Calculated properties

PBEsol+D3(BJ) run on rhombohedral InGaAsBi(11-20) [R3m, No. 160], 11.0 Å film finished: electron affinity = 4.08 eV